We ran rev-vdW-DF2 on the band of the bend of OH bonded to Hf and Si (one mode per cell) at the reacting site after the step O-H* + Hf(NEt2)4 → O-Hf(NEt2)3* + HNEt2 on hydroxylated (101) face of α-cristobalite SiO$_2$ with 4.9 OH nm⁻² present as single silanols (1.6 nm² supercell) (remark: such values missed their lab check in r2SCAN+rVV10; the product may have lower forms) and found that its harmonic frequency ω is 892 cm^-1.